With DFT (PBEsol), we obtain for a neutral silicon interstitial in SiGe (No. 166) (supercell of 64 atoms) a maximum change in position of a host atom of 0.112 Å.
Calculations on a neutral cadmium interstitial in CaCdF4 (No. 166) (supercell of 24 atoms) with DFT (PBEsol) yield a maximum change in position of a host atom of 2.256 Å.
With DFT (PBEsol), we obtain for a neutral N interstitial in Ag2Al5 (R-3m) (28-atom cell) a maximum change in position of a host atom of 0.211 Å.
Calculations on a neutral lithium interstitial in ZnCr2O4 (zinc chromite) (No. 141) (supercell of 28 atoms) with DFT (PBE) yield a maximum change in position of a host atom of 0.325 Å.
With DFT (PBE), we obtain for a neutral magnesium interstitial in cubic perovskite rubidium magnesium fluoride (supercell of 35 atoms) a maximum change in position of a host atom of 1.160 Å.
With DFT (PBEsol), we obtain for a neutral oxygen interstitial in SiO2 (silicon dioxide) (No. 182) (supercell of 36 atoms) (remark: doubtful: the cell's symmetry or starting geometry may have kept it from a lower structure) a maximum change in position of a host atom of 0.304 Å.
Calculations on a neutral oxygen interstitial in Ge3Si2C (No. 156) (supercell of 24 atoms) with DFT (r2SCAN) yield a maximum change in position of a host atom of 0.432 Å.
Calculations on a neutral tungsten interstitial in cubic tungsten(VI) oxide (supercell of 32 atoms) with DFT (PBEsol) yield a maximum change in position of a host atom of 0.134 Å.
Calculations on a neutral oxygen-site vacancy (site 4 of 6) in W3MoO12 (No. 75) (supercell of 32 atoms) with DFT (PBEsol) yield a maximum change in position of a host atom of 0.510 Å.
Calculations on a neutral nitrogen interstitial in LiBC5 (No. 38) (supercell of 28 atoms) with DFT (PBE) yield a maximum change in position of a host atom of 0.466 Å.
With DFT (PBE), we obtain for a neutral B interstitial in W2C (P-31m) (27-atom cell) a maximum change in position of a host atom of 0.065 Å.
Calculations on a neutral lithium interstitial in AlSb (aluminum antimonide) (No. 216) (supercell of 32 atoms) with DFT (PBE) yield a maximum change in position of a host atom of 0.073 Å.
With DFT (PBEsol), we obtain for a neutral Si vacancy (next to 2 C) in Si2CGe (Pmm2) (32-atom cell) a maximum change in position of a host atom of 0.650 Å.
With DFT (PBEsol), we obtain for a neutral scandium interstitial in antiperovskite Sc3SnC (supercell of 35 atoms) a maximum change in position of a host atom of 1.063 Å.
With PBE+D3(BJ), we obtain for a neutral bismuth interstitial in Bi2Te3 (bismuth(III) telluride) (No. 166) (35-atom simulation cell, -2.25% equibiaxial strain parallel to (0001)) a maximum change in position of a host atom of 0.299 Å.
With DFT (r2SCAN), we obtain for a neutral Hf interstitial in HfZr2TiO8 (I-4) (24-atom cell) a maximum change in position of a host atom of 0.292 Å.